LC-ωPBE-D3(BJ)/SMD//B3LYP-D4 predicts that the reaction of NH₂O⁻(aq) with the low-k SiOCH model cluster Si(OSiH₃)₃-CH₃ that cleaves the Si–C bond (3 further explicit waters, etchant at 1 mol/L, associative path) (remark: this method missed its lab check; the change with temperature is unreliable; B3LYP-D4 and ωB97M-V disagree, so the saddle may be misplaced) has a log10(k_Eyring/s⁻¹) per bond at 80 °C with 1 mol/L etchant of -8.2.

ωB97M-V/C-PCM//B3LYP-D4 predicts that the aqueous oxidation of the Si-Si bond of Si(OH)-Si under the dimer of a nine-atom cage cut from Si(100) and capped with H (a cluster model of silicon) by HO2⁻ (3 further explicit waters, etchant at 1 mol/L, multistep oxidation) (remark: this method missed its lab check; the change with temperature is unreliable) has a log10(k_Eyring/s⁻¹) per bond at 80 °C with 1 mol/L etchant of 8.3.

r²SCAN-D4/SMD//B3LYP-D4 gives the aqueous Si(GeH₃)(OH)₂-GeH₃ + HF reaction (Si–Ge cleavage, SiGe cluster model) (3 further explicit waters, etchant at 1 mol/L, associative path) (remark: this method missed its lab check; the change with temperature is unreliable; ωB97M-V's barriers for Ge and SiGe are far above those from measured etch rates) a log10(k_Eyring/s⁻¹) per bond at 80 °C with 1 mol/L etchant of 4.5.

LC-ωPBE-D3(BJ)/SMD//B3LYP-D4 gives the aqueous oxidation of the Si-H bond of Si(SiH3)3-H (a cluster model of silicon) by H2O2 with HF (3 further explicit waters, etchant at 1 mol/L, its parts already together, one-step oxidation) (remark: this method missed its lab check; the change with temperature is unreliable; B3LYP-D4 and ωB97M-V disagree, so the saddle may be misplaced) a common logarithm of the transition-state theory (TST) rate per bond per second with 1 molar pre-associated etchant at 80 °C of -15.5.

r²SCAN-D4/SMD//B3LYP-D4 gives Y–O bond cleavage by H₃PO₄ in the yttrium silicate cluster model Y(OH)₂(H₂O)-OSi(OH)₃ in aqueous solution (3 further explicit waters, etchant at 1 mol/L, a path on which the metal first binds the new group) (remark: this method missed its lab check; the change with temperature is unreliable; rough, as its top isn't a saddle; the metal has fewer neighbors than in many solids, so may react far more easily than its film; the metal may hold too few waters; ωB97M-V's barriers on metals are below measured ones; forms with a further bridge, which can be much lower, were left out) a log10(k_Eyring/s⁻¹) per bond at 80 °C with 1 mol/L etchant of 6.1 and a log10(k_Eyring/s⁻¹) per bond at 160 °C with 1 mol/L etchant of 7.3.

r²SCAN-D4/SMD//B3LYP-D4 predicts that the aqueous-phase reaction of HF with SiH₂(OH)–OSiH₃ (hydrogen silsesquioxane cluster model) that breaks the Si–O bond (3 further explicit waters, etchant at 1 mol/L, associative path) (remark: this method missed its lab check; the change with temperature is unreliable) has a log10(k_Eyring/s⁻¹) per bond at 80 °C with 1 mol/L etchant of 5.8.

ωB97M-V/C-PCM//B3LYP-D4 gives the Ga(OH)₂(H₂O)-OZn(OH)(H₂O)₂ + HCl reaction in water (Ga-O cleavage, cluster model of In, Ga, Zn or Sn oxide, e.g. IGZO, ITO) (3 further explicit waters, etchant at 1 mol/L, its parts already together, a path on which the metal first binds the new group) (remark: this method missed its lab check; the change with temperature is unreliable; the metal has fewer neighbors than in many solids, so may react far more easily than its film; the metal may hold too few waters; ωB97M-V's barriers on metals are below measured ones; forms with a further bridge, which can be much lower, were left out) a common logarithm of the transition-state theory (TST) rate per bond per second with 1 molar pre-associated etchant at 80 °C of 6.7.

PBE0-D3(BJ)/SMD//B3LYP-D4 predicts that the aqueous Si(OSiH₃)(NH₂)₂-NHSiH₃ + HF + H₃O⁺ reaction (Si–N cleavage, silicon oxynitride cluster model) (3 further explicit waters, etchant at 1 mol/L, its parts already together, associative path) (remark: this method missed its lab check; the change with temperature is unreliable; probably overstates the barrier, as another protonated group would leave first; ωB97M-V's Si-N barriers are far below those from measured etch rates) has a common logarithm of the transition-state theory (TST) rate per bond per second with 1 molar pre-associated etchant at 80 °C of 9.2.